rSCAN run on AlInPAs in Pmm2, no. 25 finished: harmonic average of the effective mass of holes over crystal directions = 0.227 m_0